Simulation summary

crystal  system  theory  remark  energy of the molecule beside the bond before it reacts (relative to the free gas and the empty glass) [eV]
borophosphosilicate glass with three B and two P to 14 Si (modelled as Si28B6P4O75)  reaction P-O + H2 → P-H + H-O of one molecule with one P-O bond, at one 1.58 Å bond picked for a low transition state, with the attacked P bonded to 4 O, and the leaving O to 1 P and 1 Si at an angle of 122° to the bond  r2SCAN+rVV10  not checked against measurements; the glass is a bond-switching model  -0.07